r²SCAN+rVV10 run on Cr2FeGaN (P4/mmm, No. 123), neutral Ga-on-Cr antisite defect (Ga_Cr), 30-atom supercell (remark: doubtful: the cells may differ in a second way, such as a distortion that only some of them made, so their differences needn't come from the stated change) finished: density of states within about 0.4 eV of the Fermi energy = 0.675 states/eV per atom, spin polarization near the Fermi level = 12.35 %